gas-phase reaction Sn(NMe2)2 → SnH(NMe2) + MeN=CH2 | PBE0-D3(BJ) | size of the imaginary frequency along the reaction coordinate at the transition state 707 1/cm | d(C-H) of the breaking bond in the transition state 1.675 Å | d(Sn-N) of the breaking bond in the transition state 2.336 Å | transition-state Sn-H bond length (bond being formed) 1.895 Å
the gas-phase reaction IrCp(chd) + NH3 → Ir(NH2)(chd) + CpH, chd: 1,3-cyclohexadiene | PBE0-D3(BJ) | size of the imaginary frequency along the reaction coordinate at the transition state 1218 1/cm | d(N-H) of the breaking bond in the transition state 1.383 Å | d(Ir-C) of the breaking bond in the transition state 3.060 Å | transition-state C-H bond length (bond being formed) 1.323 Å | transition-state Ir-N bond length (bond being formed) 2.037 Å
gas-phase reaction SiH2(NHtBu)2 → SiH(NHtBu) + tBuNH2 | PBE0-D3(BJ) | size of the imaginary frequency along the reaction coordinate at the transition state 1524 1/cm | d(Si-H) of the breaking bond in the transition state 1.644 Å | d(Si-N) of the breaking bond in the transition state 1.884 Å | transition-state N-H bond length (bond being formed) 1.358 Å
gas-phase reaction MoCpEt(CO)3 → MoCpH(CO)3 + C2H4 | PBE0-D3(BJ) | size of the imaginary frequency along the reaction coordinate at the transition state 536 1/cm | d(C-H) of the breaking bond in the transition state 1.777 Å | d(Mo-C) of the breaking bond in the transition state 2.267 Å | transition-state Mo-H bond length (bond being formed) 1.720 Å
the gas-phase reaction Al(tBu)3 + NH3 → Al(tBu)2(NH2) + isobutane | PBE0-D3(BJ) | size of the imaginary frequency along the reaction coordinate at the transition state 1413 1/cm | d(N-H) of the breaking bond in the transition state 1.320 Å | d(Al-C) of the breaking bond in the transition state 2.276 Å | transition-state C-H bond length (bond being formed) 1.440 Å | transition-state Al-N bond length (bond being formed) 1.922 Å
gas-phase reaction Hf(NHtBu)4 → Hf(NH2)(NHtBu)3 + Me2C=CH2 | PBE0-D3(BJ) | size of the imaginary frequency along the reaction coordinate at the transition state 781 1/cm | d(C-H) of the breaking bond in the transition state 1.741 Å | d(N-C) of the breaking bond in the transition state 1.564 Å | transition-state N-H bond length (bond being formed) 1.122 Å
gas-phase reaction PdCp(allyl) + H2 → Pd(allyl)H + CpH | PBE0-D3(BJ) | size of the imaginary frequency along the reaction coordinate at the transition state 1193 1/cm | H-H distance of the breaking bond at the TS 1.129 Å | d(Pd-C) of the breaking bond in the transition state 2.850 Å | transition-state C-H bond length (bond being formed) 1.414 Å | transition-state Pd-H bond length (bond being formed) 1.649 Å
gas-phase reaction Hf(NMe2)4 → HfH(NMe2)3 + MeN=CH2 | PBE0-D3(BJ) | size of the imaginary frequency along the reaction coordinate at the transition state 119 1/cm | d(C-H) of the breaking bond in the transition state 2.121 Å | d(Hf-N) of the breaking bond in the transition state 2.465 Å | transition-state Hf-H bond length (bond being formed) 1.937 Å
gas-phase reaction GaH2F → GaH + HF | PBE0-D3(BJ) | size of the imaginary frequency along the reaction coordinate at the transition state 1331 1/cm | d(Ga-H) of the breaking bond in the transition state 1.621 Å | d(Ga-F) of the breaking bond in the transition state 2.047 Å | transition-state F-H bond length (bond being formed) 1.311 Å
the gas-phase reaction InH2(NHtBu) → InH2(NH2) + Me2C=CH2 | PBE0-D3(BJ) | size of the imaginary frequency along the reaction coordinate at the transition state 1277 1/cm | d(C-H) of the breaking bond in the transition state 1.653 Å | d(N-C) of the breaking bond in the transition state 1.572 Å | transition-state N-H bond length (bond being formed) 1.163 Å
the gas-phase reaction Si(OtBu)4 → Si(OH)(OtBu)3 + Me2C=CH2 | PBE0-D3(BJ) | size of the imaginary frequency along the reaction coordinate at the transition state 1362 1/cm | d(C-H) of the breaking bond in the transition state 1.245 Å | d(O-C) of the breaking bond in the transition state 2.216 Å | transition-state O-H bond length (bond being formed) 1.430 Å
the gas-phase reaction Zr(NEt2)4 + H2S → Zr(NEt2)3(SH) + HNEt2 | PBE0-D3(BJ) | size of the imaginary frequency along the reaction coordinate at the transition state 391 1/cm | d(S-H) of the breaking bond in the transition state 1.496 Å | d(Zr-N) of the breaking bond in the transition state 2.170 Å | transition-state N-H bond length (bond being formed) 1.554 Å | transition-state Zr-S bond length (bond being formed) 3.276 Å
gas-phase reaction Ge2H6 + H2O → GeH3(OH) + GeH4 | PBE0-D3(BJ) | size of the imaginary frequency along the reaction coordinate at the transition state 341 1/cm | d(O-H) of the breaking bond in the transition state 1.052 Å | Ge-Ge distance of the breaking bond at the TS 3.018 Å | transition-state Ge-H bond length (bond being formed) 2.114 Å | transition-state Ge-O bond length (bond being formed) 2.004 Å
the gas-phase reaction As(OEt)3 → As(OH)(OEt)2 + C2H4 | PBE0-D3(BJ) | size of the imaginary frequency along the reaction coordinate at the transition state 1724 1/cm | d(C-H) of the breaking bond in the transition state 1.319 Å | d(O-C) of the breaking bond in the transition state 2.024 Å | transition-state O-H bond length (bond being formed) 1.353 Å
gas-phase reaction TaMe5 + H2S → TaMe4(SH) + CH4 | PBE0-D3(BJ) | size of the imaginary frequency along the reaction coordinate at the transition state 470 1/cm | d(S-H) of the breaking bond in the transition state 1.479 Å | d(Ta-C) of the breaking bond in the transition state 2.332 Å | transition-state C-H bond length (bond being formed) 1.610 Å | transition-state Ta-S bond length (bond being formed) 2.722 Å
the gas-phase reaction SiMe2Cl2 + NH3 → SiMeCl2(NH2) + CH4 | PBE0-D3(BJ) | size of the imaginary frequency along the reaction coordinate at the transition state 1403 1/cm | d(N-H) of the breaking bond in the transition state 1.228 Å | d(Si-C) of the breaking bond in the transition state 2.284 Å | transition-state C-H bond length (bond being formed) 1.457 Å | transition-state Si-N bond length (bond being formed) 1.842 Å
gas-phase reaction W(OMe)6 + NH3 → W(NH2)(OMe)5 + MeOH | PBE0-D3(BJ) | size of the imaginary frequency along the reaction coordinate at the transition state 663 1/cm | d(N-H) of the breaking bond in the transition state 1.324 Å | d(W-O) of the breaking bond in the transition state 2.288 Å | transition-state O-H bond length (bond being formed) 1.130 Å | transition-state W-N bond length (bond being formed) 2.171 Å
gas-phase reaction Al(OMe)3 + H2O → Al(OH)(OMe)2 + MeOH | PBE0-D3(BJ) | size of the imaginary frequency along the reaction coordinate at the transition state 1006 1/cm | d(O-H) of the breaking bond in the transition state 1.203 Å | d(Al-O) of the breaking bond in the transition state 1.835 Å | transition-state O-H bond length (bond being formed) 1.242 Å | transition-state Al-O bond length (bond being formed) 1.864 Å
the gas-phase reaction TeH(NCO) → Te + HNCO | PBE0-D3(BJ) | size of the imaginary frequency along the reaction coordinate at the transition state 1382 1/cm | d(Te-H) of the breaking bond in the transition state 1.797 Å | d(Te-N) of the breaking bond in the transition state 2.190 Å | transition-state N-H bond length (bond being formed) 1.367 Å
gas-phase reaction MoO2HI → MoO2 + HI | PBE0-D3(BJ) | size of the imaginary frequency along the reaction coordinate at the transition state 616 1/cm | d(Mo-H) of the breaking bond in the transition state 2.758 Å | d(Mo-I) of the breaking bond in the transition state 2.826 Å | transition-state I-H bond length (bond being formed) 1.646 Å
gas-phase reaction Te(NMe2)2 → TeH(NMe2) + MeN=CH2 | PBE0-D3(BJ) | size of the imaginary frequency along the reaction coordinate at the transition state 646 1/cm | d(C-H) of the breaking bond in the transition state 1.354 Å | d(Te-N) of the breaking bond in the transition state 2.629 Å | transition-state Te-H bond length (bond being formed) 1.936 Å
gas-phase reaction AlHCl2 → AlCl + HCl | PBE0-D3(BJ) | imaginary-mode wavenumber at the first-order saddle point, sign dropped 1043 1/cm | Al–H distance in the transition state, breaking bond 1.706 Å | Al–Cl distance in the transition state, breaking bond 2.482 Å | forming Cl-H bond distance at the TS 1.636 Å
the gas-phase reaction Ti(NMe2)3(OtBu) → Ti(NMe2)3(OH) + Me2C=CH2 | ωB97M-V | size of the imaginary frequency along the reaction coordinate at the transition state 1206 1/cm | d(C-H) of the breaking bond in the transition state 1.216 Å | d(O-C) of the breaking bond in the transition state 2.313 Å | transition-state O-H bond length (bond being formed) 1.525 Å
gas-phase reaction VO(OiPr)3 + HF → VOF(OiPr)2 + iPrOH | PBE0-D3(BJ) | size of the imaginary frequency along the reaction coordinate at the transition state 440 1/cm | d(F-H) of the breaking bond in the transition state 1.228 Å | d(V-O) of the breaking bond in the transition state 1.954 Å | transition-state O-H bond length (bond being formed) 1.116 Å | transition-state V-F bond length (bond being formed) 2.183 Å